DFT results

Within harmonic transition-state theory on optB88-vdW//rev-vdW-DF2, the dissociation of adsorbed MoOF4 into adsorbed MoOF3 and F on CO-precovered Mo(110) (10.7 CO per nm²) (1.12 nm² cell) (remark: the same calculation in rev-vdW-DF2 missed its lab check on clean surfaces' barriers; a ligand has nearly left the adsorbed molecule; may be too fast, as any rise to the separated fragments isn't counted) is found to have a log10 of the forward rate constant in s⁻¹ (200 °C) of 8.5, a log10 of the forward rate constant in s⁻¹ (300 °C) of 9.3 and a log10 of the forward rate constant in s⁻¹ (400 °C) of 9.8.